Calculated properties

At the TASK level, interstitial H near the interface of nitrided SiO2 on Si0.75Ge0.25(110) strained to Si (host a-SiO2, depth from interface 2: 5.1 Å, bonded neighbors: 1 O at q = +1, 1 Si at q = -1) (remark: one site in one model; its depth differs with its charge; the same calculation in HSE06 missed its lab check) shows a transition level above valence band of Si0.75Ge0.25 (+1/-1) of 0.08 eV.